First-principles data

According to r2SCAN meta-GGA, Re at the (10-11)[1-210] symmetric tilt grain boundary in hcp Ru (substituting on the most compressed Ru site, one solute atom per 0.66 nm²) (remark: this method missed its lab check) has a solute segregation energy, referenced to a substitutional site in bulk Ru (negative values favour segregation) of 0.04 eV.